First-principles data

[DFT-LDA] Y2GaTe (space group Cmcm), (001) surface, 4.1 Å film: density of states within about 0.2 eV of the Fermi level = 0.731 states/eV per atom
[DFT-LDA] HfTiNiSi2 (space group Pmc21): theoretical band gap = 0.00 eV
[r2SCAN+D3(BJ)+SOC] SrPtGa6 (space group P4/mmm), neutral H interstitial, 32-atom cell, from the pure elements (remark: doubtful: it includes the strain energy of another functional's geometry): formation energy = 0.45 eV
[N12] In8TeS3Se4 (space group Pm), neutral S-on-Se antisite (site 4 of 4), 32-atom cell: theoretical widest gap near the Fermi level = 0.622 eV, theoretical gap between filled and empty levels = 0.622 eV
[PBEsol+DMFT] AgNi2GaF8 (space group Cmmm): largest lasting moment of a d shell in the paramagnet = 1.946 μB, largest instantaneous moment of a d shell = 1.960 μB
[HSE] Ca3MgO12 (space group C2): formation energy = -1.36 eV/atom
[HISS] Ti3Nb13 (space group Amm2), Sn(Nb) (site 3 of 7), 1 out of 26 (remark: doubtful: the cells may differ in a second way, such as a distortion that only some of them made, so their differences needn't come from the stated change): density of states within about 0.4 eV of the Fermi level = 1.025 states/eV per atom
[HSEsol] Ba4GeTeIBr (space group P2/m) (remark: doubtful: it includes the strain energy of another functional's geometry): energy of mixing from Ba4GeTeI2 and Ba4GeTeBr2 in the P2/m structure = -7.381 meV/atom
[GGA-PBEsol] A15 Cr3Ge, Cd(Ge), 1 out of 8: density of states within about 0.4 eV of the Fermi level = 0.750 states/eV per atom
[DD-r2SCANH] Ba2HgS3 (space group Pnma), P substituting for S (site 3 of 3), 8.33% P (remark: doubtful): theoretical widest gap near the Fermi level = 0.976 eV
[optB86b-vdW] scheelite-type BaMoO4 (space group I41/a), Ga substituting for Mo, 25% Ga: net spin moment of the cell = 3 μB, largest spin moment on one atom = 0.590 μB
[OFR2] V8O19N (space group P1): theoretical widest gap near the Fermi level = 1.099 eV, theoretical gap between filled and empty levels = 1.099 eV
[r²SCAN] Cs2Sn2O3 (space group R-3m), Ba(Cs) (site 2 of 2), Ba doping level: 6.25%: theoretical widest gap near the Fermi level = 1.212 eV, theoretical gap between filled and empty levels = 0.000 eV
[HSE] Mg2MnI6, neutral Va(I) in a sheet, 36-atom supercell, referenced to the pure elements (remark: doubtful: it includes the strain energy of another functional's geometry): formation energy = 3.77 eV
[r²SCAN] Sr2Zn3O5 (space group Immm), (010) surface, 4.2 Å film: ionization energy = 4.98 eV
[GGA-PBEsol] ordered Pb2SnS1.5Se1.5 (space group Pmm2), neutral Va(Se) (site 2 of 3), 24-atom supercell, referenced to the pure elements: formation energy = 2.11 eV